isolated Mg atom on 2×1-reconstructed Si(100) with each dimer atom capped by one Cl; PBEsol (remark: the same calculation in r2SCAN+rVV10 missed its lab check on barriers; the adatom is metastable, as it's lower once it enters or rearranges the surface; it may sink or react before it hops); activation energy for adatom hopping along the easiest direction 1.086 eV
vacancy-compensated Gd-doped Pca2₁ Hf0.5Zr0.5O2, Gd on 12.5% of cation sites and vacancies on 3.12% of O sites, uniform switching with polar-spacer interchange, (001) film, ε_biax = +2%, one quasirandom Hf14Zr14Gd4O62 cell; r2SCAN+rVV10; mean anion shift relative to the cation sublattice 0.401 Å; effective charge of an anion over its travel -1.90 e